r²SCAN run on Ti2CoNi (space group P4/mmm) finished: mean atomic volume = 13.4 Å^3/atom
r²SCAN run on Ti5Ge2Si2 (space group Pnma), NSP calculation finished: mean atomic volume = 15.5 Å^3/atom
r²SCAN run on NaCdGeAs2 (space group P-1) finished: mean atomic volume = 24.6 Å^3/atom
HSE06+D3 run on In2SnBr6 (space group R3) finished: mean atomic volume = 32.0 Å^3/atom
r2SCAN+rVV10 run on TlNi3S3 (space group R-3) finished: mean atomic volume = 18.3 Å^3/atom
r2SCAN+rVV10 run on La3SbO7 (space group Cmcm) finished: mean atomic volume = 14.9 Å^3/atom
r2SCAN+rVV10 run on Cu2ZnSiSe4 (space group I-42m) finished: mean atomic volume = 20.8 Å^3/atom
r²SCAN run on CuPdSe4 (space group P2/c) finished: mean atomic volume = 20.5 Å^3/atom